Computed values

Crystal, Symmetry, System, Theory, Remark, Energy of substitution [eV]
triclinic Sr₃PtSn₃, "P1̄, triclinic", "point defect Ca_Sr (15-fold site), 1 in 12", r²SCAN, -, 0.1
monoclinic HfSe₃, "P2₁/m, monoclinic", "point defect C_Se (site 1 of 3), 1 in 24", OFR2, doubtful: it includes the strain energy of another functional's geometry, 3.4
rhombohedral Mg₂Zn₅S₇, "R3m, rhombohedral", "point defect Li_Zn (site 5 of 5), 1 in 15", PET-OMat-S+D3(BJ) (machine-learned potential), -, 0.0
trigonal TaMoSi₂C₄, "P3m1, trigonal", "point defect Ga_Mo, 1 in 4", rev-vdW-DF2, doubtful: it includes the strain energy of another functional's geometry, 0.6
cubic TiTaMoRu, "F4̄3m, cubic", "point defect Hf_Mo, 1 in 8", rMS-RPBEl, doubtful: it includes the strain energy of another functional's geometry, 0.9
CdSiAs2, P-4m2, "Al substituting for Si, 1 in 8", SOGGA, -, -0.7
cubic YB₆, "Pm3̄m, cubic", "point defect Sn_Y, 1 in 8", PET-OMat-S (machine-learned potential), -, 4.3
Sr2Hf3S8, C2/m, "Se substituting for S (site 2 of 3), 1 in 16", GGA-PBEsol, -, 0.5
hexagonal CsYbS₂, "P6₃/mmc, hexagonal", "point defect As_S, 1 in 16", GGA-PBEsol, -, 2.5
orthorhombic Cs₂AuSb, "Cmcm, orthorhombic", "point defect As_Sb, 1 in 8", HSE, doubtful: it includes the strain energy of another functional's geometry, 0.1
Nb3Cu2, I4/mmm, "Hf substituting for Nb (next to 2 Cu and 12 Nb), 1 in 15", r²SCAN, -, 0.5
orthorhombic La₂Pt₄AlSi₃, "C222, orthorhombic", "point defect Ge_Si (4-fold site), 1 in 9", GGA-PBEsol, -, 0.3
melilite-type Ca₂ZnSi₂O₇, -, "point defect Bi_Zn, 1 in 4", PET-OMat-S+D3(BJ) (machine-learned potential), -, 2.8
monoclinic TiTa₅, "P2₁/m, monoclinic", "point defect Hf_Ti, 1 in 4", r²SCAN, -, 0.2
awaruite (Ni₃Fe), -, "point defect Pb_Ni, 1 in 24", AM05, doubtful: it includes the strain energy of another functional's geometry, 2.1
alpha-PbO2, Pbcn, "Cl substituting for O, 1 in 16", GGA-PBEsol, -, 0.9
tetragonal LaNiSiN, "P4/nmm, tetragonal", "point defect C_N, 1 in 8", r²SCAN, -, 2.6
hexagonal Mg₃RhPd₂Ga₃, "P6̄2m, hexagonal", "point defect Cd_Mg, 1 in 9", HSE, -, 0.6
monoclinic La₃LuO₆, "Pm, monoclinic", "point defect N_O (site 1 of 6), 1 in 18", SevenNet-l3i5 (machine-learned potential), -, 5.3
triclinic In₃GaP₂Sb₂, "P1, triclinic", "point defect Zn_Ga, 1 in 4", GGA-PBEsol, -, 0.3
tetragonal BeCdGeO₄, "I4̄, tetragonal", "point defect In_Ge, 1 in 5", HSE, doubtful: it includes the strain energy of another functional's geometry, 4.5
orthorhombic InGaPAs, "P222₁, orthorhombic", "point defect Sb_As, 1 in 8", vdW-DF-C09, doubtful: it includes the strain energy of another functional's geometry, 0.6
trigonal Hf₂SnS₃Se₃, "P3m1, trigonal", "point defect Al_Sn, 1 in 4", MACE-MPA-0+D3(BJ) (machine-learned potential), -, -0.9
hexagonal V₄ZnGeC₂, "P6̄m2, hexagonal", "point defect N_C, 1 in 8", mBEEF, doubtful: it includes the strain energy of another functional's geometry, -1.1
tetragonal SrScPt₂In, "I4̄m2, tetragonal", "point defect Nb_Sc, 1 in 5", r²SCAN, -, 1.8
C15 YbIr₂, -, "point defect Sc_Yb, 1 in 8", OFR2, doubtful: it includes the strain energy of another functional's geometry, -0.3
tetragonal Sc₃CoPd₂, "P4/mmm, tetragonal", "point defect Ni_Co, 1 in 4", r²SCAN, doubtful, -0.1
Ba5Sn2Bi, Fmmm, "P substituting for Bi, 1 in 4", r²SCAN, -, 0.6
orthorhombic Sc₂In₂GaN₅, "Immm, orthorhombic", "point defect Ti_Sc, 1 in 6", r²SCAN, -, 1.3
trigonal Ba₃Hf₂BiO₉, "P3̄, trigonal", "point defect Y_Ba (site 2 of 2), 1 in 9", HSE, doubtful: it includes the strain energy of another functional's geometry, -1.5
monoclinic Ag₇Cu₂In₃, "Pm, monoclinic", "point defect Sn_In (12-fold site), 1 in 9", r²SCAN, -, 0.3
chalcopyrite CuInTe₂, -, "point defect Ge_Cu, 1 in 8", GGA-PBEsol, -, 1.7